HSE06 hybrid DFT run on α-Al₂O₃, complex of a substitutional Hf impurity at the Al site and the O self-interstitial, charge +2, spin 1/2, about C1 symmetry, nucleus: Al with 6 O at 1.75 to 1.93 Å, 1.78 Å from the atom with the most spin (remark: the isotropic part lacks core polarization) finished: ²⁷Al principal hyperfine constant A_ii (smallest in magnitude) = -22.4 MHz, aluminum-27 A-tensor principal value ranked second by magnitude = -25.1 MHz, largest-magnitude principal component of A(²⁷Al) = -25.5 MHz
HSE06 hybrid DFT run on AlN, complex of a substitutional Si impurity at the Al site and a vacant N site, charge +1, spin 1/2, about Cs symmetry, nucleus: Al with 3 N at 1.87 to 1.89 Å, 3.2 Å from the atom with the most spin (remark: the isotropic part lacks core polarization) finished: ²⁷Al principal hyperfine constant A_ii (smallest in magnitude) = 54.4 MHz, aluminum-27 A-tensor principal value ranked second by magnitude = 54.9 MHz, largest-magnitude principal component of A(²⁷Al) = 77.2 MHz